Computed values

formula, system, theory, remark, nearest nonbonded approach of adsorbate Al to surface Cl [Å]
"AlMe2(OiPr) adsorbed on Si(100)-(2×1), with one Cl on each dimer atom", "adsorbed as the whole molecule, 0.85 per square nanometre", r²SCAN+rVV10, "at best metastable, as a reacted form is lower in r2SCAN+rVV10", 3.17